MoSi₂ (moly disilicide) [I4/mmm, #139], 0.2 at.% Mo-rich
functional: RPBE + transition-state theory with r2SCAN vibrations
remark: the same calculation in r2SCAN missed its lab check on diffusion in compounds; may not be converged with the cell's size; a lower path may exist
in-plane (basal) diffusion activation energy Q at 300 °C for net transport of entire formula units (not tracer diffusion): 1.27 eV
log10 of the mass-transport (not tracer) diffusion coefficient of whole formula units in cm²/s at 100 °C in the basal plane: -21.2
log10 of the mass-transport (not tracer) diffusion coefficient of whole formula units in cm²/s at 300 °C in the basal plane: -15.0
log10 of the mass-transport (not tracer) diffusion coefficient of whole formula units in cm²/s at 400 °C in the basal plane: -13.4